Computed values

According to hybrid DFT (HSE06), Pa2O5 (R-3m) has a theoretical E<sub>g</sub> of 4.66 eV. According to HSEsol, ordered Hg<sub>0.5</sub>Cd<sub>0.5</sub>Se<sub>0.5</sub>S<sub>0.5</sub> (R3m, No. 160) has a V/N of 26.4 Å³/atom.